DFT results

Compound	Symmetry	System	Theory	Remark	Result
the gas-phase dissociative electron attachment e⁻ + InMe2(OAc) → InMe(OAc)⁻ + CH3	-	-	B2GP-PLYP-D3(BJ)//ωB97X-D3(BJ)	not checked against measurements	thermodynamic threshold energy at 0 K 0.91 eV
Os grown pseudomorphically on clean WC(0001) with W termination	-	-	r2SCAN+rVV10	this method missed its lab check on wetting	ΔE$_{f}$ (ML 1) per atom vs. unstrained bulk metal, negative for wetting -0.08 eV; layer 2 addition energy per atom, relative to the equilibrium bulk metal 0.63 eV; layer 3 addition energy per atom, relative to the equilibrium bulk metal 0.16 eV; first-monolayer wetting energy per unit area relative to the bulk metal (negative = wetting) -0.18 J m-2; E$_{b}$ per atom at 1 ML vs. free atoms (positive = bound) 8.64 eV
cyclo[CH$_{2}$CH$_{2}$CHCHCH]* → CpH* + H* on Si-terminated Mo$_{3}$Si(110)	-	-	rev-vdW-DF2	this method missed its lab check	forward barrier E$_{a}$,fwd, referenced to the adsorbed reactant 0.79 eV
a bilayer of MoSSe (S-Mo-Se from the bottom) on MoSSe (Se-Mo-S from the bottom) in AbA BcB stacking	-	sites lettered from the bottom, anions in capitals, doped by two symmetric gates, carriers at 300 K, atoms held fixed, steps are vacuum above minus below, each extrapolated to the plane midway between the outermost atoms	DFT-LDA	the same calculation in r2SCAN+rVV10 missed its lab check	step in electrostatic potential with 3×10¹³ excess electrons per cm² -49.8 mV
(0001)-oriented wurtzite Al$_{0.67}$Sc$_{0.33}$N between short-circuited titanium-terminated TiC(111) electrodes	-	ferroelectric: 8 cation layers, single domain, ordering: zigzag minority-cation chains, electrodes: rock-salt TiC strained to the ferroelectric, interfaces: abrupt	PBEsol in Quantum ESPRESSO on r2SCAN+rVV10 geometries	not checked against measurements; the electrode is strained by up to 7.1%; a band edge is near the Fermi level in r2SCAN+rVV10, so carriers may spill into the film	out-of-plane electric field in the film (negative when opposite to the polarization) -2.1 MV/cm
monoclinic Ga$_{2}$O$_{3}$	-	Pt dopant on a Ga site, direction-averaged, octahedral Ga position, defect charge +1, N$_{defect}$ = 1 x 10^20 cm^-3, carrier scattering of phonons omitted	r2SCAN + T-matrix and Boltzmann transport	this method missed its lab check on dopants that give free carriers; the defect's scattering is probably a little low	lattice thermal conductivity at 300 K with defect scattering from force-constant changes only 17.7 W m-1 K-1
pair of neutral Si and Ta atoms in vacuum	-	tantalum projectile, silicon target at rest, energies in the laboratory system, classical scattering by the repulsive branch of the lowest state identified	scalar-relativistic r2SCAN	not checked against measurements	nuclear stopping cross-section ε$_{n}$ at an incident energy of 744 eV 677 eV Å²; nuclear stopping cross-section ε$_{n}$ at an incident energy of 2233 eV 1250 eV Å²; nuclear stopping cross-section ε$_{n}$ at an incident energy of 7443 eV 2140 eV Å²; nuclear stopping cross-section ε$_{n}$ at an incident energy of 22329 eV 3280 eV Å²
Cr-doped tetragonal (P42/nmc) ZrO$_{2}$ with Cr on 18.8% of cation sites and compensating vacancies on 4.69% of O sites	-	unstressed, disorder represented by a single Zr$_{26}$Cr$_{6}$O$_{61}$ quasirandom cell	DFT-LDA	not checked against measurements; the tetragonal cell is distorted, and is tetragonal only on average	shortest lattice parameter of the pseudocubic cell 4.986 Å; intermediate-length cell edge in the pseudocubic setting 5.019 Å; longest pseudocubic lattice constant 5.046 Å
a-As$_{2}$Se$_{3}$	-	reaction As-As + H2O → As-OH + H-As of one molecule with one As-As bond, at one 2.48 Å bond picked as typical, with the attacked As bonded to 2 Se and 1 As, and the leaving As to 2 Se and 1 As at angles of 87° and 88° to the bond, with the molecule beside it, before it reacts	r2SCAN+rVV10	a learned potential made the glass	q$_{Bader}$(attacked As) 0.36 e; net Bader charge on the departing As 0.33 e; Bader charge on the O atom of the molecule -1.24 e; net atomic charge of the transferred H from Bader analysis 0.60 e
diamond cubic Si	-	B-Zn pair ($\mathrm{B_{Si}}$–$\mathrm{Zn_{Si}}$), total magnetic moment 1 μB for q = 0 and 0 μB for q = -1	HSE06 hybrid DFT	the spin is unsure; the carrier changes its orbital on the way; from an extrapolated curve; such barriers missed their lab check, and real ones can be far lower	classical electron capture barrier at charge 0 from the configuration coordinate diagram 0.84 eV; Marcus activation energy for electron capture by the defect in charge state 0 1.17 eV; Marcus barrier height for hole trapping at the defect with charge -1 0.02 eV
zinc-blende CdS	F-43m	P interstitial	HSE06 hybrid DFT	-	nearest-neighbor P-S distance (charge state +3) 2.10 Å; nearest-neighbor P-S distance (charge state +2) 2.06 Å; nearest-neighbor P-S distance (charge state +1) 2.18 Å; nearest-neighbor P-S distance (charge state 0) 2.06 Å
amorphous indium gallium zinc oxide with an atomic ratio of In:Ga:Zn = 1:3:6	-	Zn atom (bonded to 4 O; to 5 O without the defect; 3.94 Å from the defect) at interstitial H (charge -1; as H on metal; nearest metals Zn at 1.7 Å, In at 1.8 Å, In at 2.7 Å, Zn at 3.3 Å and In at 3.4 Å)	LAK on r2SCAN geometries	such values missed their lab check; a learned potential made the glass; usually not the lowest form at this charge; the sign means little, as η is near 1	C_Q(⁶⁷Zn) 18.1 MHz
inward diffusion of H at the Ir(111) surface	-	the most weakly bound atom of an adsorbed layer of 15.5 H atoms/nm² (9 per cell), with the others left on the surface, from its most stable site up to 2.15 Å deep to that 2.15 to 4.3 Å deep, no tunneling	RPBE + harmonic transition-state theory on rescaled rev-vdW-DF2 geometries and vibrations	not checked against measurements	log10 of the rate coefficient in 1/s at 200 °C 6.9; log10 of the rate coefficient in 1/s at 300 °C 8.0; log10 of the rate coefficient in 1/s at 400 °C 8.7
the reaction Al(CH3CH(CH2)CH3)(Me-amd)* → Al(CH3CH(CH2)CH3)* + Me-amd* on Al/Rh-terminated RhAl(110)	-	Me-amd: N,N'-dimethylacetamidinate	r2SCAN+rVV10//rev-vdW-DF2	the same calculation in rev-vdW-DF2 missed its lab check; DFT didn't follow the whole path	forward barrier E$_{a}$,fwd, referenced to the adsorbed reactant 0.49 eV
polar Pca2₁ phase of ZrO$_{2}$ with 6.25 cat.% Ga and compensating vacancies on 1.56% of O sites	-	(111) growth plane, -1% biaxial strain, disorder represented by a single quasi-random Zr$_{30}$Ga$_{2}$O$_{63}$ supercell	r2SCAN meta-GGA	not checked against measurements; the polar phase is strongly distorted	mean strain-clamped static permittivity, electronic plus ionic 31.8; through-thickness static dielectric constant at fixed strain 30.3; mean high-frequency relative permittivity 4.94; low-frequency dielectric constant along [100], the long axis, at constant strain 20.6; static relative permittivity ε$_{r}$ along the b axis at constant strain 31.8; ε$_{cc}$(0) at fixed strain, c being the polar axis 43.0
the gas-phase dissociative electron attachment e⁻ + OSiMe3 → Si(O)Me2⁻ + CH3	-	parent molecule: trimethylsiloxyl radical	r2SCAN-D4//ωB97X-D3(BJ)	not checked against measurements	thermodynamic threshold energy at 0 K 0.58 eV
one Cl$_{2}$ molecule on a suspended pristine bilayer of hexagonal SiO$_{2}$	-	translocation transition state	r2SCAN+rVV10	-	pore expansion (mean in-plane displacement of the nearest atoms away from the guest) 0.06 Å; maximum displacement of the membrane atoms 0.14 Å; host-sheet strain energy E$_{strain}$ 0.35 eV; M$_{tot}$ (spin) 0.00 Bohr magnetons
SiGe (F-43m) with B on 3.12% of the Si sites (7.3×10²⁰ cm⁻³)	-	ordered alloy, periodic array of neutral dopants, at the undoped r2SCAN lattice, no spin-orbit coupling	r2SCAN meta-GGA	the same calculation in HSE06 missed its lab check	optical hole mass with E$_{F}$ shifted rigidly in the undoped host bands to give the same hole count 0.317 m₀; unscreened Drude plasma frequency of the pure host with equivalent rigid-band hole doping 1.78 eV
amorphous indium gallium zinc oxide with an atomic ratio of In:Ga:Zn = 1:2:1	-	In atom (neighbours O at 2.08, 2.09, 2.15, 2.28 and 2.31 Å; H at 2.03 Å; nearest metal In at 3.05 Å; 2.03 Å from the defect) with the most spin in its sphere at an O vacancy holding two H (charge +1; as H2; the missing O was bonded to 2 In, 1 Ga and 1 Zn; nearest metals Zn at 2.3 Å, In at 2.3 Å, In at 2.5 Å, Ga at 2.5 Å and In at 3.3 Å)	r2SCAN meta-GGA	not checked against measurements; a learned potential made the glass; this method's Ga and In couplings were 30 to 70% too small in two measured radicals; the isotropic part lacks core polarization; this form is never the stable one in HSE06	¹¹⁵In isotropic hyperfine coupling constant 1402 MHz; weakest principal hyperfine coupling to the indium-115 nucleus 1350 MHz; second-strongest principal hyperfine coupling to the indium-115 nucleus 1358 MHz; principal value of A(¹¹⁵In) with the largest magnitude 1499 MHz
the gas-phase dissociation TaCl4(OtBu) → TaCl3(OtBu) + Cl	-	-	r2SCAN-D4//ωB97X-D3(BJ)	not checked against measurements	bond cleavage energy at 0 K 4.03 eV
clean (0001) surface of ruthenium	-	reaction Hf(NEtMe)4 → Hf(NEtMe)3* + NEtMe* (Hf(NEtMe)4 = tetrakis(ethylmethylamido)hafnium) at a full inhibitor layer of butanethiol (bound by BuSH → C4H9S* + ½ H2; 5.7 per nm²), A = 1.57 nm², P = 10 Pa	transition-state theory on r2SCAN+rVV10	not checked against measurements; a surface atom is drawn up, over an unknown barrier; from a constrained structure, not a true saddle; the final products' energy is unknown; the top may be a constrained point on the way into the layer; with estimated vibrations	log10 of the net rate per site in s⁻¹ at 150 °C, ignoring competing reactions -91.2; log10 of the net rate per site in s⁻¹ at 250 °C, ignoring competing reactions -75.1; log10 of the net rate per site in s⁻¹ at 350 °C, ignoring competing reactions -64.2
monoclinic ZrO$_{2}$	-	Al dopant on a Zr site, total magnetic moment 2 μB for q = +1 and 1 μB for q = 0	r2SCAN meta-GGA	the same atoms are lower as another defect; the host itself traps this carrier about as well; this method missed its lab check	(+1/0) charge transition level above the VBM 0.01 eV; donor ionization energy (+1/0) 4.15 eV
gaseous Mo(NtBu)2Cl2	-	name: bis(tert-butylimido)dichloromolybdenum	ωB97M-V without VV10//ωB97X-D3(BJ)	not checked against measurements	mean static electronic polarizability volume α′ 28.4 Å3
4H-SiC	P6$_{3}$mc	Ag interstitial, spin magnetic moments of 1 and 0 μB in charge states 0 and -1, respectively, metastable in charge state 0	DD-r2SCAN + one-dimensional multiphonon theory with HSE06 coupling	one charge is never the lowest (negative U); such values missed their lab check badly, and real capture can be far faster	σ$_{n}$(T = 300 K) for direct multiphonon capture of an electron at a defect of charge 0 1.8e-17 cm²